Computed values

trigonal GaSiO₃ (space group P-31m)
functional: DFT-r2SCAN
LTC in the direction of easiest heat flow at room temperature from the phonon Boltzmann equation at the r2SCAN level: 29.21 W/(m K)

MgHgZn2S4 (space group I-42m)
functional: DFT-r2SCAN
LTC in the direction of easiest heat flow at room temperature from the phonon Boltzmann equation at the r2SCAN level: 3.88 W/(m K)